r2SCAN run on Al₄Fe₅Si (105) surface [No. 123], top layer Al4Fe5Si, then Al4Fe5Si finished: Fe magnetic moment (topmost sites, within atomic spheres) = 2.58 μ_B
HSE06 run on BaO₃Zn₂ [No. 71], potassium-on-barium substitution (K_Ba) (remark: further charges may be stable) finished: (-1/0) defect level above the top of the valence band = 0.03 eV, (-1/0) defect level below the bottom of the conduction band = 3.13 eV
r2SCAN run on MgOSc₃ (100) surface [No. 221], top layer ScMg, then Sc₂O finished: work function φ = 3.17 eV
r²SCAN with HSE06 band edges run on anosovite-type N₅Ta₃, nitrogen vacancy (V_N), at (0, 0.05, 0.12), Wyckoff 8f, μ_i from equilibrium with the crystal's decomposition phases (remark: further charges may be stable) finished: formation energy E_f of the defect with charge +3 for a Fermi level at the top of the valence band = -3.36 eV, formation energy E_f of the defect with charge +2 for a Fermi level at the top of the valence band = -1.53 eV, formation energy E_f of the defect with charge +1 for a Fermi level at the top of the valence band = 0.29 eV
r²SCAN with HSE06 band edges run on Ga₂Ge₂O₈Sr [No. 14], lithium-on-strontium substitution (Li_Sr), in the growth limit that most favours this defect finished: defect formation energy at mid-gap = 2.06 eV
r2SCAN run on AlBCu₂S₄ (110) surface [No. 82], top layer CuBS₂, then S and, on the other side, top layer S, then CuAl finished: average surface formation energy = 0.52 J/m2, depth of empty surface states below the conduction band minimum = 0.65 eV, azimuthally averaged mean surface stress (tensile > 0) = 0.7 N/m
r2SCAN run on Cu₀.₁₂₅Ag₀.₈₇₅GaS₂ [No. 122], configurationally random alloy finished: average volume per atom = 21.1 A^3/atom
r²SCAN+rVV10 with HSE06 band edges run on Ag₂HgS₂SnTe₂ [No. 5], hydrogen interstitial (Hᵢ), in the growth limit that most favours this defect finished: formation energy E_f of the defect with charge +1 for a Fermi level at the top of the valence band = 0.60 eV, formation energy E_f of the defect with charge 0 for a Fermi level at the top of the valence band = 1.24 eV, formation energy E_f of the defect with charge -1 for a Fermi level at the top of the valence band = 2.42 eV
r²SCAN with HSE06 band edges run on La₂O₅Pd₂ [No. 84], carbon-on-oxygen substitution (C_O), Wyckoff site 8k, x = 0.2, y = 0.59, z = 0.24 finished: ZPL position for electron capture by a center of charge +2 = 1.68 eV, E_rel (e⁻ capture at q = +2) = 0.35 eV, average phonon energy ⟨ħω⟩ for electron trapping at a defect of charge +2 = 44 meV, Huang–Rhys factor S (lower bound, electron capture, q = +2) = 8.0, classical barrier for nonradiative electron capture in the +2 charge state = 1.26 eV, vertical emission energy for radiative electron capture by the +2 state = 1.33 eV
r2SCAN run on Tb3InS6 [Pnnm], (110) surface, ending in half a plane of In2S4 over S, from the bulk band edges (remark: 4f levels left out) finished: electron affinity = 5.02 eV
r²SCAN with HSE06 band edges run on KSi2P3 [C2/c], K vacancy, site 8f at 0.08 0.19 0.07, in the growth that favours it most (remark: further charges may be stable) finished: defect formation energy at mid-gap = 0.61 eV
r2SCAN run on Ge₂Ni₂Y [No. 139], dilute Bi dopant (remark: it replaces Ge) finished: solution energy E_sol at solute saturation = 0.95 eV, ΔV on adding the solute = 12.5 Å³ per solute atom
r²SCAN+rVV10 run on F₅O₂Sb₃ [No. 13] finished: calculated E_g (1L) = 4.44 eV, calculated minimum direct band gap of the monolayer = 4.45 eV, calculated monolayer bandgap with SOC = 4.40 eV
HSE06 run on ordered CdTe₀.₂₅Se₀.₇₅ (001) surface [No. 25], top layer half a layer of Cd, then 2 Se, from the bulk band edges finished: VBM depth below vacuum = 5.68 eV
DD-RSH-CAM run on dolomite-type B₂MgO₆Sn, lithium-on-magnesium substitution (Li_Mg) (remark: further charges may be stable) finished: (-1/0) defect level above the top of the valence band = 2.32 eV, (-1/0) defect level below the bottom of the conduction band = 5.54 eV
r²SCAN with HSE06 band edges run on O₉Sr₄Ta₂ [No. 176], titanium-on-tantalum substitution (Ti_Ta) finished: no. of unpaired electrons for defect charge +1 = 0.00, no. of unpaired electrons for defect charge -1 = 0.00, no. of unpaired electrons for defect charge -2 = 1
r2SCAN run on Ir₄NiSi₃Y₂ (112) surface [No. 115], top layer IrSi, then Y₂NiIr₂Si finished: outward shift δz of outer Ir atoms with respect to mid-slab = -0.23 angstrom, outward shift δz of outer Si atoms with respect to mid-slab = -0.09 angstrom
r²SCAN with HSE06 band edges run on BeGe₂N₄Zn [No. 82], beryllium-on-germanium antisite defect (Be_Ge), Wyckoff site 2b, x = 0, y = 0, z = 0.5, at equilibrium with the host's decomposition phases (remark: further charges may be stable) finished: defect formation energy at mid-gap = 2.47 eV
HSE06 run on Ca₂S₄Zr (010) surface [No. 55], top layer Ca, then S, from the bulk band edges finished: VBM depth below vacuum = 5.99 eV
r²SCAN with HSE06 band edges run on CaZn3O4 [Cm], Ni on Zn's site, site 2a at 0.24 0 0.89 (remark: further charges may be stable) finished: (0/+1) defect level above the top of the valence band = 1.60 eV, (0/+1) defect level below the bottom of the conduction band = 1.42 eV
HSE06 run on BiO₆VZn₂ [No. 2], terbium-on-bismuth substitution (Tb_Bi) (remark: further charges may be stable; 4f levels left out) finished: (0/+2) defect level above the top of the valence band = 0.66 eV, (0/+2) defect level below the bottom of the conduction band = 3.39 eV
HSE06 run on GeP₄SnZn₂ (001) surface [No. 82], top layer half a layer of P, then ZnSn, from the bulk band edges finished: electron affinity = 3.78 eV
r2SCAN run on full-Heusler Pd₂ScSn (110) surface, top layer Pd2ScSn, then Pd2ScSn finished: outward shift δz of outer Sc atoms with respect to mid-slab = 0.02 angstrom, outward shift δz of outer Pd atoms with respect to mid-slab = -0.15 angstrom, outward shift δz of outer Sn atoms with respect to mid-slab = 0.07 angstrom
HSE06 run on Ba2ZnN2 [I4/mmm], Ba on Zn's site finished: (0/+1) defect level above the top of the valence band = 0.43 eV, (0/+1) defect level below the bottom of the conduction band = 0.85 eV
r²SCAN with HSE06 band edges run on TiO2-II [Pbcn], C on O's site (remark: further charges may be stable) finished: (-2/+4) defect level above the top of the valence band = 2.86 eV, (-2/+4) defect level below the bottom of the conduction band = 1.33 eV
HSE06 run on BiGaIn₂S₆ (20-1) surface [No. 11], top layer S, then BiS, from the bulk band edges finished: electron affinity = 3.87 eV
r2SCAN run on Al₂Se₃ (010) surface [No. 9], top layer Al, then AlSe₃, from the bulk band edges finished: electron affinity = 3.41 eV
r2SCAN run on AgF₆Rh [No. 2] finished: average volume per atom = 13.4 A^3/atom
r2SCAN run on Si, germanium–nitrogen defect pair (Ge_Si–Nᵢ) finished: (0/+1) defect level above the top of the valence band = 0.25 eV, (-1/0) defect level above the top of the valence band = 0.64 eV
r2SCAN run on MgCo2Si [P4/mmm], (110) surface, ending in MgCo2Si over MgCo2Si finished: mean of the two principal surface stresses (tension positive) = 2.1 N/m
HSE06 run on YScO3 [Ibca], (101) surface, ending in YO2 over O, from the bulk band edges finished: VBM depth below vacuum = 6.11 eV
HSE06 run on As₂Be [No. 15], tellurium-on-arsenic substitution (Te_As), 8f site at (0.24, 0.31, 0.25) finished: (0/+1) defect level above the top of the valence band = 0.98 eV, (0/+1) defect level below the bottom of the conduction band = 0.03 eV